Calculated properties

1. monoclinic HfO2(010) slab contacted on both sides by TiN(001), Ti atom (bonded to 5 N at 2.02 to 2.17 Å and 1 O at 2.18 Å; bonded to the added O; 4.2 Å into the electrode from the electrode's outer plane) at O on N's site (4.2 Å into the electrode from the electrode's outer plane) in a stack: LAK ΔSCF on r2SCAN geometries (remark: atoms' shifts narrowly missed their lab check; one small model of the interface; the stack has a lower, rebuilt form) Ti 2p3/2 BE (vs. E_F, calibrated to one measured line) 454.88 eV, Ti 2p XPS peak shift on the binding-energy scale, measured from the mean position inside the defect-free electrode -0.08 eV
2. Mo(acac)3 adsorbed on Mo(110) precovered with 14.3 Zn per nm², 1.75 nm² cell, acac: acetylacetonate: rev-vdW-DF2 (remark: this method missed its lab check on clean surfaces; it binds differently on the clean surface) ΔE_ads relative to the clean surface (positive = weaker adsorption) 6.19 eV
3. alpha-quartz GeO2, In-on-Ge substitution (In_{Ge}): DD-RSH-CAM (remark: this method missed its lab check on levels) classical energy barrier to non-radiative electron capture by the defect in charge state 0 1.26 eV
4. 2H-AlN, Hg-on-Al substitution (Hg_{Al}), charge +1, spin 1, about Cs symmetry, nucleus: Al with 4 N at 1.87 to 1.92 Å, 1.92 Å from the atom with the most spin: DD-PBE0 on HSE06 geometries quadrupole coupling constant C_Q(²⁷Al) 6.50 MHz, Voronoi atomic spin population ρ 0.001 electrons
5. silicon-rich hydrogenated amorphous silicon nitride (SiN:H) with 13% H (modelled as Si52N56H16), reaction Si-H + H2 → Si-H + H2 of one molecule with one Si-H bond, at one 1.49 Å bond picked for a low transition state, with the attacked Si bonded to 1 H, 2 N and 1 Si, and the leaving H to 1 Si: PBE0-D3(BJ) on r2SCAN+rVV10 geometries (remark: the glass is a bond-switching model) calculated band gap E_g at Γ of the pristine host (no molecule present) 4.08 eV, calculated supercell band gap at Γ with the unreacted molecule nearby 4.08 eV, calculated zone-center band gap of the transition-state supercell 4.10 eV, calculated cell bandgap at the Γ point after the reaction 4.08 eV
6. bare hexagonal La2O3(0001), gain peak (mostly the antisymmetric deformation of CH3 bonded to Si; the higher in wavenumber of 2 such) in the infrared difference spectrum (after less before, reacting groups only, field normal to the surface, 20 cm-1 line width) of the step SiMe3(NMe2) → SiMe3* + NMe2*, 1.2 nm² cell: r2SCAN+rVV10 (remark: such values missed their lab check in r2SCAN+rVV10; the product may have lower forms) ω_harm 1475 cm-1
7. Ga vacancy with added 2 H near the interface of Al2O3 on As-terminated In0.5Ga0.5As(001), 5.4 Å into the In0.5Ga0.5As from interface 1, the upper As-terminated (001) face of In0.5Ga0.5As against Al2O3: HSE06 (remark: one site in one model; not checked against measurements) energy released on binding 2 free H atoms at constant charge -1 5.71 eV
8. ZnInGaO4 (R3m, #160), Mg-on-Zn substitution (Mg_{Zn}), ordered model, neutral, 1e20 defects/cm³: HSE06 (partly with r2SCAN force constants) + T-matrix and Boltzmann transport (remark: the same calculation in r2SCAN missed its lab check; the real, disordered material conducts heat much less well) lattice thermal conductivity along the c axis at 300 K 17.3 W/m·K
9. hydroxylated β-Ga2O3(010), with 5.8 terminal OH and 5.8 bridging OH per nm², O atom (in HO2; bonded to H and O) of the adsorbed product of the step OH* + H2O2 → OOH* + H2O, coverage 0.73 per nm²: HSE06 ΔSCF on r2SCAN+rVV10 geometries (remark: not checked against measurements; the product may have lower forms; less sure, as electrons probably drifted into a level that the hole pulls down) O 1s core-level shift (CLS) referenced to the O with H and O as bonded neighbors in isolated gas-phase H2O2 -2.08 eV
10. monoclinic HfO2 (P2_1/c, #14), La-C pair (La_{Hf}–C_{O}), charge 0, spin 1/2, on the O site with 4 Hf at a mean 2.20 Å, about C1 symmetry, nucleus: O with 1 C at 1.40 Å and 3 Hf at 2.21 to 2.38 Å, 1.4 Å from the atom with the most spin: PBEsol on HSE06 geometries Fermi contact hyperfine coupling a_iso of ¹⁷O -9.62 MHz, A_dip(¹⁷O) (A∥ = A_iso + 2A_dip) -31.7 MHz, ¹⁷O NQCC -6.59 MHz, Voronoi atomic spin population ρ 0.189 electrons
11. V_Ga near the SiO2/GaN interface on the polar faces of GaN, 6.0 Å into the GaN from interface 1, the Ga face, (0001), of GaN against SiO2, at a site bonded to 4 N: HSE06 (remark: one site in one model; a metastable level; the defect moves or rebonds away from this site; this method missed its lab check) E(+2/+1) − E_V, with E_V of GaN 1.06 eV, (+2/+1) charge transition level below the CBM of GaN 2.15 eV, thermodynamic charge-state transition energy (+2/+1) measured from the valence band top of amorphous SiO2 2.08 eV, separation between the amorphous SiO2 conduction-band edge and the +2/+1 trap level, E_C − E_t 5.40 eV, E(+1/0) − E_V, with E_V of GaN 1.03 eV, (+1/0) charge transition level below the CBM of GaN 2.18 eV
12. intermediate in the aqueous cleavage of the Sn-O bond of Sn(CH3)(OH)2-OSn(OH)2CH3 (a cluster model of a tin-oxo resist) by NH3, 3 further explicit waters, etchant at 1 mol/L, a path on which the metal first binds the new group; at this point: with the bond whole and a new group other than water on the metal: ωB97M-V/SMD//B3LYP-D4 WBI(Sn–O_leaving) 0.41, IAO atomic charge at the Sn centre 1.83 e, IAO-derived partial atomic charge on the O being displaced -0.88 e, Sn-N Wiberg bond order (new bond) 0.37
13. a 3-atom Zn cluster on α-cristobalite SiO2(101) with 2.4 OSiMe3 and 2.4 OH per nm², lowest form found, unreacted with the surface: PBEsol (remark: the same calculation in r2SCAN+rVV10 missed its lab check; an atom lies within the surface) formation energy per atom with respect to bulk metal 1.33 eV, mean adsorption energy per atom relative to free atoms (positive = exothermic) 0.25 eV
14. bilayer of α-In2Se3-type Ga2Te3 (fourfold side up) on α-In2Se3-type Ga2Te3 (fourfold side down) midway between AbBcA BcAaB and AbBcA CaBbC stacking, sites lettered from the bottom, anions in capitals: rev-vdW-DF2 (remark: not checked against measurements; rough, as the gap is nearly or fully closed; a layer's own planes slip at some shifts, so it may keep its form only by symmetry; sensitive to the choice of valence shells) perpendicular distance between facing atomic planes of neighbouring layers 2.943 Å
15. amorphous In-Ga-Zn-O (In:Ga:Zn = 1:2:1), O atom (neighbours Ga at 1.82 Å (which has 4 O), Ga at 1.87 Å (4 O), In at 2.27 Å (6 O); 2.66 Å from the defect) at an O vacancy (charge +2; the missing O was bonded to 2 Ga and 1 Zn; nearest metals Ga at 2.5 Å, Zn at 2.7 Å, Ga at 2.7 Å, Ga at 2.9 Å and Ga at 3.1 Å), 1 eV broadening, energy scale calibrated to ZnO's measured peak: LAK with a full core hole on r2SCAN geometries (remark: such values missed their lab check; a learned potential made the glass) O K-edge absorption onset at a cross section of 0.25 Mb 532.24 eV, intensity-weighted mean energy of the O K-edge absorption (528–548 eV) 538.09 eV, photon energy of the 1st of 2 absorption maxima at the oxygen K edge 534.0 eV, E_peak (O K-edge XAS, 2nd of 2 peaks) 537.1 eV
16. zinc-blende CdTe (F-43m, #216), Zr-on-Cd substitution (Zr_{Cd}), net spin 0 μB at charge +2 and 1 μB at charge +1: DD-r2SCAN (remark: such values missed their lab check) vertical emission energy for radiative electron capture at charge state +2 0.59 eV, vertical absorption energy for exciting an electron from the defect at charge +1 to the conduction band 1.10 eV, classical (Franck-Condon) emission energy for radiative hole capture at charge +1 0.70 eV, vertical photoionization energy for hole emission from charge state +2 1.21 eV